According to r2SCAN, Sr3Ge2O7 [I4/mmm, #139] has a conduction-band density-of-states effective mass of 0.40 m_0, an electron effective density of states (Nc) at 300 K of 6.4e+18 per cm³, an energy separation between the two lowest conduction bands of 2.24 eV, a mh of 2.7 m_0, a hole DOS effective mass of 4.9 m_0 and an effective density of states in the valence band at 300 K of 2.7e+20 per cm³.
According to r2SCAN, ordered YSe0.5S0.5 [R-3m, #166] has an average net Bader charge per Y atom of 1.70 e, an average net Bader charge per Se atom of -1.55 e and an average net Bader charge per S atom of -1.85 e.
At the r2SCAN+rVV10 level, Y8Sb3PTe4 [R-3m, #166] shows an antimony electric field gradient (Vzz) of -1.30 ×10²¹ V/m², a Sb-site field-gradient asymmetry parameter of 0.72, a magnitude of the Sb quadrupole coupling constant of 17.1 MHz, a highest nuclear quadrupole resonance frequency of antimony of 4.73 MHz, a phosphorus electric field gradient (Vzz) of 0.53 ×10²¹ V/m² and a P-site field-gradient asymmetry parameter of 0.00.
At the r2SCAN level, Ba6CeO8 [Fm-3m, #225] shows a Ce–O nearest-neighbor distance of 2.28 angstrom and a Ba–O nearest-neighbor distance of 2.73 angstrom.